Crystal  Symmetry  Case  Theory  Remark  Result
NaLiBeGeSe<sub>4</sub>  I-4, #82  -1% strain applied along the [001] axis  HSE06 hybrid DFT  -  calculated energy band gap 3.08 eV
CrRhPd6  P4/mmm, No. 123  -3% biaxial strain in the (110) plane, other dimensions held  MACE-MPA-0 (machine-learned potential)  -  elastic strain energy 31.83 meV/atom; mean in-plane stress (negative in compression) -12.35 GPa
CoNi2Sn  P4/mmm  -  PET-OMat-S (machine-learned potential)  -  formation enthalpy -0.06 eV/atom
CdSbP  R3m, #160  -  TASK  -  electronic DOS in a window of about ±0.2 eV centered on the Fermi energy 0.322 states/eV per atom; Fermi-surface average of v<sub>F</sub> 9.047 10⁵ m/s
C<sub>22</sub>H<sub>12</sub>O<sub>4</sub>  P-1, #2  -  rVV10  doubtful: the cell isn't fully relaxed  B<sub>0</sub> 14 GPa
Sr2Ti2O5  Pmmm  -  DFT (PBEsol)  -  formation enthalpy -3.05 eV/atom
CuAu-ordered InGaP2  P-4m2  -1.2% biaxial strain in the (001) plane  CHGNet 0.3.0 (machine-learned potential)  -  cell volume per atom 22.9 Å3/atom
Ca<sub>2</sub>TeF<sub>2</sub>  P-3m1, #164  biaxially strained by -0.5% in the (11-20) plane  AM05  -  m<sub>e</sub>* 0.55 m₀
FeMnPt<sub>3</sub>Ni  P4mm, #99  at 6 gigapascals  PET-OMat-S (machine-learned potential)  not the ground state  cell volume per atom 12.9 Å3/atom
In5PSb4  R3m  -  revTPSS  -  electronic DOS in a window of about ±0.2 eV centered on the Fermi energy 0.044 states/eV per atom
LaRhNiSnSb  P4/nmm  -  rMS-RPBEl  -  electronic DOS in a window of about ±0.2 eV centered on the Fermi energy 0.593 states/eV per atom
Pb<sub>2</sub>CdNSb  P4/mmm, #123  -  PET-OMat-S (machine-learned potential)  -  lowest optical phonon frequency at Γ (imaginary shown as negative) -172.8 cm⁻¹